crystal & symmetry & case & method & remark & result \\
\hline
amorphous Ga-Zn mixed oxide with a molar Ga-to-Zn ratio of 5:1 & - & Ga atom (bonded to 5 O; 2.08 Å from the defect) at an O vacancy with one H 3.9 Å away (charge -1; as H on metal; the missing O was bonded to 2 Ga and 2 Zn; the metals nearest to the vacant site are Ga at 1.4 Å, Ga at 1.7 Å, Ga at 2.1 Å, Ga at 3.0 Å and Ga at 3.6 Å) & HSE06 on r²SCAN geometries & such values missed their lab check; a learned potential made the glass; metals trap two of the electrons & quadrupole coupling C_Q of ⁷¹Ga -20.0 MHz \\
[Pb(C$_2$H$_4$NO$_2$)$_2$] species in an aqueous medium & - & seesaw, singlet, ligand bound by 2 amine N and 2 carboxyl O; ligand, in any protonation state: glycinate & B3LYP-D4/C-PCM with 12 explicit outer waters & - & mean bond length from Pb to the ligand's carboxyl O 2.436 Å; mean bond length from Pb to the ligand's amine N 2.556 Å; number of hydrogen bonds donated to the outer waters 2; number of hydrogen bonds accepted from the outer waters 5 \\
monoclinic HfO$_2$ & - & O vacancy complexed with S replacing O (VO–SO), at O sites with 3 Hf neighbors (average 2.08 Å) and 3 Hf neighbors (average 2.08 Å), spin moment 1 μB in the +3 charge state and 0 μB in the +2 charge state, with the +2 charge state in a metastable structure & r2SCAN & it has rearranged away from the named sites; one charge is never the lowest (negative U); the host also self-traps holes; such energies were too low in their lab check & vertical photoionization energy (hole release from charge +3) 1.55 eV \\
SiH$_3$SiHSiH$_3$ adsorbed on Ni-precovered (15.6 nm⁻²) Si-terminated NiSi$_2$(111) & - & slab area 1.15 × 10⁻¹⁴ cm² per cell & rev-vdW-DF2 & this method missed its lab check on clean surfaces; the surface itself rearranges; an adsorbate has partly split; an adsorbed state may be short-lived & formation energy (against SiH4(g) and H2(g)) -2.75 eV; change in adsorption energy from the clean surface (positive if weaker) -1.90 eV \\
P-4m2 Si$_3$Ge with 1.9×10²⁰ Sb atoms/cm³ occupying 1.56% of the Ge positions & - & ordered alloy, periodic dopants in charge state q = 0, undoped lattice parameters from r2SCAN, w/o SOC & TASK on r²SCAN geometries & the same calculation in HSE06 missed its lab check & optical effective mass (undoped host with as many electrons in rigid bands) 0.446 m_e; unscreened plasma energy (undoped host with as many electrons in rigid bands) 0.763 eV \\
Ni2Si & Pnma & La on Ni's site, the lowest of the inequivalent sites & r2SCAN & not checked against measurements & solution energy (against bulk La and bulk Ni) 4.64 eV \\
Co atom migration along the coincidence-matched Cu(111)/TiN(111) heterointerface with N-terminated TiN & - & 4:3 heterointerface supercell, azimuthal angle 30°, misfit strain of -2.4% and -2.4% accommodated in TiN & PBEsol & the same calculation in r2SCAN missed its lab check; an idealized interface & activation energy including any defect formation (along [-101]) 1.52 eV; activation energy including any defect formation (along [1-21]) 1.52 eV; activation energy in the easiest direction minus the bulk's -0.84 eV; activation energy in the easiest direction minus the bulk's, plus the segregation energy -1.17 eV \\
a bilayer of SnSSe (Se-Sn-S from the bottom) on GaSe in AbbA BcA stacking & - & sites lettered from the bottom, anions in capitals, strained to a common lattice & rev-vdW-DF2 & not checked against measurements; sensitive to the choice of valence shells & interlayer spacing between the facing atomic planes 3.156 Å \\
gaseous SnCl3(OH) & - & name: trichloro(hydroxo)tin & binary-encounter-Bethe (BEB) theory on Hartree-Fock orbitals with an ωB97M-V threshold & this method missed its lab check & peak total electron-impact ionization cross section 13.2 Å² \\
interstitial Ta atom in amorphous hydrogenated silicon nitride, a-SiN:H, containing 20 at.% H & - & charge state 0, averaged over cells & r2SCAN & the glass is a bond-switching model; the guest binds to a flaw of the glass in some cells & Bader charge of Ta (at the start of migration) 2.09 e; net spin moment (at the start of migration) 1 μB; distance from Ta to its nearest atom (at the start of migration) 1.80 Å; strain energy of the glass (at the start of migration) 9.43 eV \\
4H-SiC & P6$_3$mc & C interstitial complexed with vanadium replacing Si, 4H polytype, charge +1, spin 1, on the quasi-cubic site of Si, about C3v symmetry, nucleus: C with 1 C at 1.32 Å and 3 Si at 1.92 Å, 3.07 Å from the atom with the most spin & HSE06 & the ground state is unsure & principal ¹³C hyperfine value (smallest in size) -2.14 MHz; principal ¹³C hyperfine value (middle in size) -2.14 MHz; principal ¹³C hyperfine value (largest in size) -7.99 MHz; core-polarization part of the isotropic ¹³C hyperfine coupling -4.86 MHz \\
reaction Ni(iPr-amd)* + H* → Ni* + HiPr-amd* on Al-terminated Ni2Al3(10-11) & - & HiPr-amd: N,N'-diisopropylacetamidine, iPr-amd: N,N'-diisopropylacetamidinate & rev-vdW-DF2 & this method missed its lab check & activation barrier from the separately adsorbed reactants 1.74 eV \\
wurtzite AlN with Ca on 16.7% of the cation sites and Hf on 16.7% of the cation sites & - & (0001) film at +2% biaxial strain, one quasi-random Al32Ca8Hf8N48 cell, uniform polarization reversal through the layered hexagonal structure & PBEsol & not checked against measurements & switching barrier 162.5 meV per formula unit; energy of the reversed state relative to the start, with the dopants left in place -16.0 meV per formula unit; spontaneous polarization (half the charge switched along c) 99.0 μC/cm² \\
wurtzite GaN & P63mc & Sn on Ga's site next to interstitial F, charge +1, spin 1/2, about C1 symmetry, nucleus: F with 1 Ga at 1.90 Å, 1 N at 2.16 Å and 1 Sn at 2.23 Å, part of the defect, 2.16 Å from the atom with the most spin & DD-PBE0 on HSE06 geometries & - & isotropic ¹⁹F hyperfine coupling a 313 MHz; axial ¹⁹F hyperfine coupling b (A∥ = a + 2b) 120 MHz; net spin on the atom (in its Voronoi cell) 0.063 electrons \\
amorphous In-Ga-Zn oxide (In:Ga:Zn = 5:1:6) & - & O atom (bonded to 1 Ga and 2 Zn at 1.81 to 1.94 Å), defect-free, quenched sample 6 & HSE06 on r²SCAN geometries & such values missed their lab check; a learned potential made the glass & quadrupole coupling C_Q of ¹⁷O 4.07 MHz \\
Si-O bond rupture in Si(OH)$_3$-OH induced by OH⁻ in aqueous solution & - & 1 extra explicit H2O, 1 M etchant, associative mechanism & LC-ωPBE-D3(BJ)/SMD//B3LYP-D4 & this method missed its lab check; the change with temperature is unreliable; with so few waters the barrier may be far off & log10 of the Eyring rate per bond in s⁻¹ (80 °C, 1 mol/L of etchant) 5.3 \\